Simulation summary

1. InScTe3 (space group Cmc21, no. 36): r2SCAN+rVV10 rms displacement of Te along the a axis at 298 K 0.116 Å, √⟨u_b²⟩ of Te at 298 K 0.126 Å, root-mean-square displacement of tellurium along the c axis at 298 K 0.124 Å